{"formula": "caesium sulfate (Cs2SO4)", "sg": "Pnma", "xc": "BLYP", "E_form [eV per atom]": -1.80, "experiment": "formation enthalpy -339.38 kcal/mol (298 K)"}
{"formula": "YTe3", "sg": "Cmcm", "xc": "LDA", "E_form [eV per atom]": -0.98}